PBEsol run on Zr2TaTiSi4 [Pm], uniaxial strain ∥ [100]: +2% finished: DOS near EF (about ±0.2 eV) = 0.422 states/eV per atom, E_strain = 5.413 meV atom⁻¹, axial stress under uniaxial loading (tensile positive) = 5.322 GPa
PBE run on InGa [Aem2], +2.4% uniaxial deformation along [001], cell otherwise fixed finished: DOS near EF (about ±0.2 eV) = 0.254 states/eV per atom, E_strain = 2.316 meV atom⁻¹, axial stress under uniaxial loading (tensile positive) = 1.330 GPa